Simulation summary

Ni2CuB [C2/m], (112)-oriented surface, no spin
functional: RPBE
workfunction: 4.87 eV

LaHo2Si4 [Immm], (112)-oriented surface
functional: r²SCAN
workfunction: 3.71 eV

LuOsB2 [Pnma], (101)-oriented surface
functional: r²SCAN
workfunction: 2.77 eV

Ca5Au2 [C2/c], (312) surface
functional: r²SCAN
workfunction: 2.85 eV

Ta3B2 [P4/mbm], (211)-oriented surface
functional: GGA-PBEsol
workfunction: 4.16 eV

B19 WIr, (111)-oriented surface
functional: r²SCAN
workfunction: 4.94 eV

V6PdGa [Pm-3], (210)-oriented surface
functional: r²SCAN
workfunction: 4.09 eV

ScNbRu2 [Fm-3m], (331)-oriented surface
functional: r2SCAN+rVV10
workfunction: 3.97 eV

HfZrCoAs [P21/m], (20-1)-oriented surface
functional: r²SCAN
workfunction: 3.74 eV

TbTi2Ga4 [I4/mmm], (101)-oriented surface
functional: r²SCAN
workfunction: 4.48 eV

Ni27ZnSi26 [Pm-3m], (110) surface, no spin
functional: r²SCAN
workfunction: 4.77 eV

Ce3FeC3 [Cmcm], (001)-oriented surface
functional: r²SCAN
workfunction: 2.72 eV

RuAl4 [P-421c], (100) surface
functional: r²SCAN
workfunction: 4.19 eV

Ti5TaC5 [C2/m], (010)-oriented surface
functional: r²SCAN
workfunction: 3.84 eV

MoN2 [P-6m2], (0001)-oriented surface
functional: r²SCAN
workfunction: 6.73 eV

Co4Rh [P21/m], (10-3) surface
functional: r²SCAN
workfunction: 4.73 eV

TaNiP2 [Pnma], (102)-oriented surface, no spin
functional: r²SCAN
workfunction: 4.87 eV

ScMn2 [Cmcm], (110)-oriented surface
functional: r²SCAN
workfunction: 3.71 eV

PaZr2 [P-6m2], (0001)-oriented surface
functional: r2SCAN+rVV10
workfunction: 3.41 eV

Cu3Au-type ScPt3, (110)-oriented surface
functional: r2SCAN+rVV10
workfunction: 4.55 eV

ordered RhIn0.5Ga0.5 [P4/mmm], (102)-oriented surface
functional: r²SCAN
workfunction: 4.80 eV

Si2Te [I-42m], (100)-oriented surface
functional: r2SCAN+rVV10
workfunction: 4.56 eV

Zr6CO2 [P-31m], (0001)-oriented surface
functional: r²SCAN
workfunction: 3.83 eV

Hf3ZnN [Cmcm], (011)-oriented surface
functional: r²SCAN
workfunction: 3.74 eV

TaGe [Immm], (121)-oriented surface
functional: r²SCAN
workfunction: 4.24 eV

Ti5Ru6Al [Immm], (112)-oriented surface
functional: r²SCAN
workfunction: 3.92 eV

CaMgSi [Pnma], (001)-oriented surface
functional: GGA-PBEsol
workfunction: 2.60 eV

La2Te [I4/mmm], (001) surface
functional: r2SCAN+rVV10
workfunction: 2.26 eV

TaW8 [I4/mmm], (101)-oriented surface
functional: r2SCAN+rVV10
workfunction: 4.18 eV

Zr4Cu2In5 [P2/m], (10-2)-oriented surface
functional: r²SCAN
workfunction: 4.35 eV

Pr2CdSi2 [P4/mbm], (310) surface
functional: r²SCAN
workfunction: 3.40 eV

ErRhSn [P-62m], (30-32)-oriented surface
functional: r²SCAN
workfunction: 3.96 eV